Calculated properties

Formula & Symmetry & Theory & Calculated minimum direct band gap [eV] \\
\hline
Cd2SSe & P-6m2 & HSE & 0.720 \\